Task: estimate the r²SCAN+U result for Rb2SrNpO4 [#10].
Answer: mean Bader basin volume (Rb) 24.7 Å³, mean Bader basin volume (Sr) 17.1 Å³, mean Bader basin volume (Np) 17.4 Å³ and mean Bader basin volume (O) 16.5 Å³

Q: What does r²SCAN+rVV10 give for PF5 [#87]?
A: The mean Bader basin volume (P) is 2.3 Å³ and the mean Bader basin volume (F) is 13.0 Å³.

Q: What does r²SCAN+rVV10 give for CaCm2Te4 [#10]?
A: The mean Bader basin volume (Ca) is 14.8 Å³, the mean Bader basin volume (Cm) is 21.9 Å³ and the mean Bader basin volume (Te) is 46.9 Å³.

Q: What does r²SCAN+rVV10 give for Rb3LaBi2S6 [#12]?
A: The mean Bader basin volume (Rb) is 27.8 Å³, the mean Bader basin volume (La) is 21.5 Å³, the mean Bader basin volume (Bi) is 22.5 Å³ and the mean Bader basin volume (S) is 33.0 Å³.

Q: What does r²SCAN+rVV10 give for K2MgZr2Se6 [#12]?
A: The mean Bader basin volume (K) is 21.8 Å³, the mean Bader basin volume (Mg) is 6.1 Å³, the mean Bader basin volume (Zr) is 13.4 Å³ and the mean Bader basin volume (Se) is 36.9 Å³.

Task: estimate the DFT (r2SCAN) result for Nb3WMo8 [#71].
Answer: mean Bader basin volume (Nb) 14.5 Å³, mean Bader basin volume (W) 17.9 Å³ and mean Bader basin volume (Mo) 16.6 Å³

Q: What does DFT (r2SCAN) give for Mg5AgIn [#123]?
A: The mean Bader basin volume (Mg) is 11.8 Å³, the mean Bader basin volume (Ag) is 47.4 Å³ and the mean Bader basin volume (In) is 50.9 Å³.

Q: What does DFT (r2SCAN) give for YGaAl2 [Cmcm]?
A: The mean Bader basin volume (Y) is 16.6 Å³, the mean Bader basin volume (Ga) is 26.2 Å³ and the mean Bader basin volume (Al) is 19.7 Å³.

Q: What does DFT (r2SCAN) give for Ca2Rh [#12]?
A: The mean Bader basin volume (Ca) is 18.0 Å³ and the mean Bader basin volume (Rh) is 44.2 Å³.

Q: What does DFT (r2SCAN) give for NiRh2Cu6 [#2]?
A: The mean Bader basin volume (Ni) is 11.3 Å³, the mean Bader basin volume (Rh) is 14.9 Å³ and the mean Bader basin volume (Cu) is 11.1 Å³.

Q: What does DFT (r2SCAN) give for CsRu(PO4)2 [P-3]?
A: The mean Bader basin volume (Cs) is 37.3 Å³, the mean Bader basin volume (Ru) is 9.6 Å³, the mean Bader basin volume (P) is 2.9 Å³ and the mean Bader basin volume (O) is 15.7 Å³.

Task: estimate the DFT (r2SCAN) result for Tl3PbCd2F9 [#164].
Answer: mean Bader basin volume (Tl) 30.5 Å³, mean Bader basin volume (Pb) 21.7 Å³, mean Bader basin volume (Cd) 13.8 Å³ and mean Bader basin volume (F) 15.6 Å³

Task: estimate the r²SCAN+rVV10 result for BNH2F2 [#36].
Answer: mean Bader basin volume (B) 1.3 Å³, mean Bader basin volume (N) 12.0 Å³, mean Bader basin volume (H) 2.4 Å³ and mean Bader basin volume (F) 13.6 Å³

Task: estimate the DFT (r2SCAN) result for TiFe6Sn6 [P6/mmm].
Answer: mean Bader basin volume (Ti) 12.7 Å³, mean Bader basin volume (Fe) 13.1 Å³ and mean Bader basin volume (Sn) 21.3 Å³

Q: What does DFT (r2SCAN) give for La2Cu4Zn3In [#115]?
A: The mean Bader basin volume (La) is 22.8 Å³, the mean Bader basin volume (Cu) is 17.6 Å³, the mean Bader basin volume (Zn) is 17.2 Å³ and the mean Bader basin volume (In) is 22.3 Å³.

Q: What does DFT (r2SCAN) give for Ti2Co6C [#225]?
A: The mean Bader basin volume (Ti) is 8.9 Å³, the mean Bader basin volume (Co) is 11.6 Å³ and the mean Bader basin volume (C) is 7.5 Å³.